Task: estimate the PBE0-D3(BJ)//ωB97X-D3(BJ) result for the reactant complex of the gas-phase ligand exchange AlF3 + Al(CH3)3 → Al(CH3)F2 + Al(CH3)2F (singlet) (remark: not checked against measurements).
Answer: enthalpy minus the summed enthalpies of the isolated reactants, all at 298 K -68.8 kJ mol⁻¹

Task: estimate the rev-vdW-DF2//r²SCAN+rVV10 result for the reaction SnH3* + H* → SnH2* + H2(g) (elimination from an adsorbed fragment; the group's H leaves with the other site's H) at neighbouring atoms of two dimers in one row (Ge-SnH3 and Ge-H) on otherwise hydrogen-terminated Si(001) 2x1 surface (2.36 nm² simulation cell) (remark: not checked against measurements; a spin crossing wasn't calculated; its electronic state is in doubt; the path's product lies well above the lowest).
Answer: E_b,rev referenced to the adsorbed products -0.08 eV

Task: estimate the transition-state theory on r²SCAN+rVV10 result for the reaction NH2* + H* → NH3(g) (recombinative desorption) at two neighbouring top atoms (Ga-NH2 and Ga-H) on otherwise H-covered GaN(0001), with one Al atom in the nearest like top site that isn't bonded to the site (H on three top atoms in four, 1.05 nm² cell) (remark: this method missed its lab check on barriers; the products lie above the transition state; the surface rearranged as it relaxed).
Answer: log10(k/s⁻¹) from the start of the reaction path at 700 °C 5.4, log10(k/s⁻¹) from the start of the reaction path at 900 °C 6.9 and log10(k/s⁻¹) from the start of the reaction path at 1100 °C 7.9

Task: estimate the r2SCAN meta-GGA result for an In atom (bonded to 5 O and 1 H; to 6 O without the defect; 2.01 Å from the defect) at interstitial H (charge -1; as H on metal; nearest metals Zn at 1.8 Å, In at 2.0 Å, In at 2.4 Å, Ga at 2.7 Å and Ga at 2.7 Å) in amorphous InGaZnO4 generated with a cooling rate of 3 K/ps (remark: such values missed their lab check, which had only other elements; a learned potential made the glass; usually not the lowest form at this charge).
Answer: ¹¹⁵In NMR quadrupolar coupling parameter C_Q -209 MHz and EFG asymmetry parameter η 0.23

Q: What does scalar-relativistic Hartree-Fock give for the xenon–lanthanum neutral-atom pair in isolation (head-on impact, CM-frame energies, lowest electronic state obtained) (remark: not checked against measurements)?
A: The distance of closest approach at 1000 eV is 0.757 angstrom and the distance of closest approach at 3000 eV is 0.540 angstrom.

Q: What does r2SCAN meta-GGA give for an O atom (bonded to 3 In; to 4 In without the defect; 3.56 Å from the defect) at an O vacancy (charge 0; the missing O was bonded to 4 In; nearest metals In at 2.2 Å, In at 2.2 Å, In at 2.4 Å, In at 2.4 Å and In at 3.1 Å) in amorphous oxide with a metal composition of In:Ga:Zn = 4:2:3 (remark: such values missed their lab check; a learned potential made the glass; the sign means little, as η is near 1)?
A: The ¹⁷O C_Q is -4.70 MHz and the EFG asymmetry parameter η is 0.93.

Q: What does one-shot HSE06 on r²SCAN+rVV10 orbitals and geometries give for a free-standing (111) slab of cubic (Fm-3m) HfO2 with 8 cation layers (clean slab with symmetry constraints) (remark: not checked against measurements)?
A: The ΔE_bulk of the parent phase relative to the m-phase (P21/c) is 238.1 meV per cation.

Q: What does DD-r²SCAN give for substitutional Pt on the Si site in quartz (SiO2) (P3221, no. 154) (spin magnetic moments of 2 and 1 μB in charge states 0 and -1, respectively) (remark: such values missed their lab check)?
A: The vertical emission energy for radiative electron capture at charge state 0 is 4.74 eV, the vertical absorption energy for exciting an electron from the defect at charge -1 to the conduction band is 6.95 eV, the vertical PL energy, valence band hole captured by the defect at q = -1 is 3.63 eV and the Franck-Condon photoionization energy for hole release from charge 0 is 5.84 eV.

Q: What does scalar-relativistic ωB97M-V give for the calcium–xenon neutral-atom pair in isolation (pair energy minus the sum of the isolated-atom energies, lowest state found) (remark: not checked against measurements)?
A: The pair potential V(r) at r = 0.6 Å is 1056.4 eV, the pair potential V(r) at r = 0.7 Å is 637.7 eV, the pair potential V(r) at r = 0.8 Å is 413.0 eV, the pair potential V(r) at r = 0.9 Å is 281.5 eV, the pair potential V(r) at r = 1 Å is 196.9 eV and the pair potential V(r) at r = 1.1 Å is 138.3 eV.

Q: What does DFT (PBEsol) give for random substitution of aluminum by copper in IrAl (Pm-3m, no. 221) (defect-to-lattice-site ratio 11.8:100, corresponding to 24% of the aluminum positions)?
A: The crystallographic density D_x is 14.3 g/cm3 and the ΔV/V_0 vs. the defect-free crystal with equal site count (uncertainty ≥ 0.5 percentage points) is -1.2 %.

Task: estimate the r²SCAN+rVV10 result for the etch step CH2F2(g) → CH2F (on 1 O) + F (on 1 Al) (CH2F2 breaking its C-F bond) on Al2O3(0001) (α phase, clean surface) (lateral cell size: 1.37 nm²).
Answer: shift in the cell's outward dipole moment in the adsorbed-product state, referenced to the surface before the step -0.62 e Å

Task: estimate the r2SCAN meta-GGA result for Bi-doped Si (Fd-3m, 9.2×10²⁰ cm⁻³, 1.85 at.% substitutional Bi) (periodically doped with neutral impurities, r2SCAN cell parameters from before doping, excluding SOC) (remark: not checked against measurements).
Answer: E_F relative to the CB edge 0.259 eV

Q: What does HSE06 on r²SCAN geometries give for a Zn atom (bonded to 4 O; 3.64 Å from the defect) at an O vacancy holding one H (charge +1; as H on metal; the missing O was bonded to 3 In and 1 Zn; nearest metals Zn at 1.9 Å, In at 2.2 Å, In at 2.3 Å, In at 2.7 Å and Zn at 3.6 Å) in amorphous oxide with a metal composition of In:Ga:Zn = 1:1:2 (remark: such values missed their lab check; a learned potential made the glass; includes a lasting rearrangement of the glass)?
A: The ⁶⁷Zn NMR quadrupolar coupling parameter C_Q is 39.6 MHz.

Q: What does r2SCAN meta-GGA give for the symmetric tilt grain boundary (103)[010] of C11b-type MoSi2 (remark: not checked against measurements)?
A: The γ_GB is 0.788 J/m² and the area-normalized excess volume is 0.00 angstrom.

Task: estimate the r²SCAN molecular dynamics result for one impact of a neutral 25 eV Ar atom on Si(100)-(2×1):Br with one Br per dimer Si atom (incident along the normal, on a line that passes 0.53 Å from Si 2.5 Å below the top and 1.39 Å from Si 3.8 Å below the top, slab at 0 K) (remark: one trajectory, not a mean).
Answer: kinetic energy of all atoms neither sputtered nor reflected at the end of the run (540 fs) 6.48 eV, net potential energy gained by the end of the 540 fs simulation 7.98 eV and final energy loss to the surrounding solid through damping after 540 fs 9.16 eV

Task: estimate the RPBE//rev-vdW-DF2 result for SiFI3* -> SiI3* + F* on PtSi(011) with Si termination, in the b < a < c setting (remark: the path may rise further; only an estimate, as no saddle converged; further bonds break past the saddle).
Answer: E_TS − E(gas-phase reactant) 0.62 eV